Computed values

| formula | system | functional | remark | ΔE_B(In 1s, initial state) with respect to the pristine-film In average [eV] | In 1s BE shift (initial state only, same atom, defective minus pristine) [eV] |
|---|---|---|---|---|---|
| amorphous indium-gallium oxide (3:1 In:Ga) | In atom (bonded to 5 O; 3.75 Å from the defect) at an O vacancy holding one H (charge -1; as H on metal; the missing O was bonded to 3 In and 1 Ga; nearest metals In at 2.0 Å, Ga at 2.1 Å, In at 2.5 Å, In at 3.3 Å and In at 3.6 Å) | r2SCAN meta-GGA | not checked against measurements; a learned potential made the glass; it may ionize in a larger cell; metals trap two of the electrons, and in HSE06 such forms are almost never as stable as charge +1; includes a lasting rearrangement of the glass; without the cell's charged background, about 0.2 eV higher per unit of positive charge; with the core hole its sign may differ | -0.41 | -0.33 |
| low-density a-InGaZnO4 (ρ = 4.75 g/cm³) | In atom (bonded to 5 O; 3.21 Å from the defect) at interstitial H (charge +1; as a hydroxyl; nearest metals Ga at 2.5 Å, Ga at 2.5 Å, Zn at 2.6 Å, In at 2.9 Å and In at 3.2 Å) | r2SCAN meta-GGA | not checked against measurements; a learned potential made the glass; the structure isn't a minimum in HSE06; without the cell's charged background, about 0.2 eV higher per unit of positive charge; with the core hole its sign may differ | 0.13 | 0.09 |
| amorphous multicomponent oxide with In, Ga and Zn cations in a mole ratio of 1:1:4 | In atom (with a share of the trapped electrons; neighbours O at 2.19, 2.28, 2.34 and 2.63 Å; nearest metal In at 3.36 Å; 1.83 Å from the defect) at an O vacancy (charge 0; the missing O was bonded to 2 In and 2 Zn; nearest metals In at 1.8 Å, In at 2.2 Å, Zn at 2.4 Å, Zn at 3.0 Å and Zn at 3.4 Å) | r2SCAN meta-GGA | not checked against measurements; a learned potential made the glass; it may ionize in a larger cell; with the core hole its sign may differ | 0.55 | 0.16 |
| amorphous In-Ga-Zn oxide (In:Ga:Zn = 2:1:2) | In atom (bonded to 5 O; 3.00 Å from the defect) at interstitial H (charge -1; as H on metal; nearest metals Zn at 1.8 Å, In at 1.8 Å, Zn at 3.0 Å, Ga at 3.0 Å and In at 3.0 Å) | r2SCAN meta-GGA | not checked against measurements; a learned potential made the glass; usually not the lowest form at this charge; includes a lasting rearrangement of the glass; without the cell's charged background, about 0.2 eV higher per unit of positive charge; with the core hole its sign may differ | -0.12 | 0.03 |